Calculated properties

- NiAgF2 (R-3m): AM05 net magnetization 0.48 Bohr magnetons per atom
- BaZnIn (C2/m), neutral In self-interstitial (In_i), 24-atom cell, from the pure elements: HSE (remark: doubtful: it includes the strain energy of another functional's geometry) defect formation enthalpy ΔH_f 0.18 eV
- TiCrIrZn (F-43m), (110) surface, 6.4 Å film: GGA-PBEsol γ_surf 2.41 J m⁻²
- MgSc2Si2 (P4/mbm): SCAN+rVV10 density of states within about 0.4 eV of the Fermi energy 0.352 states/eV per atom
- Cu2Al5, film, in (101) orientation,, about 8 Å thick, with Ni for the outermost Cu: AM05 electron work function 3.95 eV
- BaGa3Al (I4mm), (100) surface, 6.8 Å film: GGA-PBEsol density of states within about 0.2 eV of the Fermi energy 0.554 states/eV per atom
- ScZrN2 (R-3m), (11-20)-oriented surface, 11.2 Å film: HISS (remark: doubtful: it includes the strain energy of another functional's geometry) γ_surf 3.17 J m⁻²
- Ir4Ni (R-3m), (10-11) surface, 4.6 Å film: HSE electron work function 5.28 eV
- MgZn3Te4, film, in (11-20) orientation,, about 11 Å thick: HSE calculated energy gap 2.98 eV
- CrAl4 (I4/m), (110) surface, 9.1 Å film: r²SCAN (remark: doubtful) electron work function 4.24 eV
- Sr2CaSbBr3 (P4/mmm), neutral Sr-on-Ca antisite, 28-atom cell, from the pure elements: r²SCAN defect formation enthalpy ΔH_f -0.29 eV
- Mg3Se2Te (Cm): r²SCAN G_H 16.37 GPa, aggregate Young's modulus Y (VRH) 43.80 GPa, ν_H 0.338, polycrystalline longitudinal sound velocity 4.389 km s⁻¹, polycrystalline transverse sound velocity 2.170 km s⁻¹, elastic-constant Debye temperature T_D 237.3 K
- HfFe4Pt (F-43m), Ta-on-Hf substitution (Ta_Hf), 1 in 4: r²SCAN (remark: doubtful) substitutional energy 0.70 eV
- CuGe3As4 (Pmn2_1), Sb-on-As substitution (Sb_As) (site 1 of 3), 1 in 16: r²SCAN density of states within about 0.4 eV of the Fermi energy 0.266 states/eV per atom
- La3Pt2NiIn3 (P-62m): HSE density of states within about 0.4 eV of the Fermi energy 0.584 states/eV per atom
- SrAuSi (P-6m2), Cd-on-Au substitution (Cd_Au), 1 in 8: r²SCAN+SOC density of states within about 0.4 eV of the Fermi energy 0.460 states/eV per atom
- Ca2Pd3Ag (P6_3/mmc), neutral Pd vacancy defect (v_Pd), 36-atom cell, from the pure elements: GGA-PBEsol defect formation enthalpy ΔH_f 1.86 eV
- Cd4ZnHgTe6 (P1): GGA-PBEsol effective mass of electrons 0.04 m0
- Pd20Te7 (R-3), Cl-on-Te substitution (Cl_Te) (12-fold site), 1 in 14: HISS density of states within about 0.4 eV of the Fermi energy 0.312 states/eV per atom
- Hf2Ta2TeS3Se4 (Cm): LDA (remark: doubtful: it includes the strain energy of another functional's geometry) formation energy referenced to the P2/m phases of HfTaS2Se2 and HfTaTe2Se2 5.736 meV atom⁻¹
- Ti2Rh3Cu, film, in (10-10) orientation,, about 7 Å thick ({211} on the underlying cubic axes): HSEsol calculated energy gap 0.00 eV
- Rh2P2SeS (P2_1): r²SCAN volume 15.8 Å³/atom
- Ti2Ru (I4/mmm), (100)-oriented surface, 4.6 Å film: r²SCAN average nearest-neighbor distance ⟨d_NN⟩ 2.563 Å, slab thickness between the outermost nuclei 2.842 Å, smallest interatomic separation 2.526 Å
- Ni8SnAs2 (P-1), (100)-oriented surface, 8.2 Å film: vdW-DF3-opt1 electron work function 4.89 eV
- Mg5Rh6Cu (Immm): GGA-PBEsol elastic-constant Debye temperature T_D 396.5 K
- Ca3Pd4Sn2 (C2/m), Si-on-Sn substitution (Si_Sn), 1 in 8: r²SCAN+SOC (remark: doubtful: it includes the strain energy of another functional's geometry) substitutional energy 0.09 eV
- YMn2PN (Cmcm), (100) surface, 7.1 Å film: r²SCAN net magnetization 1.27 Bohr magnetons per atom
- Ti3V3Pt2 (R32): GGA-PBEsol calculated energy gap 0.00 eV
- Ta2ReS5Se (Cm), neutral S self-interstitial (S_i), 36-atom cell: OFR2 density of states within about 0.4 eV of the Fermi energy 0.294 states/eV per atom
- La5Al2Sn (I4/mcm), neutral Al on the Sn site (Al_Sn), 32-atom cell, from the pure elements: PET-OMAD-S (machine-learned potential) defect formation enthalpy ΔH_f 1.34 eV
- tetragonal rutile stannic oxide, Ir-on-Sn substitution (Ir_Sn), 1 in 8: LDA total spin magnetic moment of the cell 1 Bohr magnetons, max. atomic spin moment m_s 0.601 Bohr magnetons
- Ta4WMo (P4/mmm), (110)-oriented surface, 6.8 Å film: GGA-PBEsol electron work function 4.77 eV